Computed values

Formula  System  Functional  Remark  Axial ⁹¹Zr hyperfine coupling b (A∥ = a + 2b) [MHz]
monoclinic ZrO2  complex formed by a magnesium-for-zirconium substitution and a carbon-for-oxygen substitution, charge +1, spin 1/2, on the O site with 3 Zr at a mean 2.09 Å, about C1 symmetry, nucleus: Zr with 7 O at 2.05 to 2.30 Å, 3.0 Å from the atom with the most spin  hybrid DFT (HSE06)  this charge is never the stable one; the isotropic part lacks core polarization  -3.27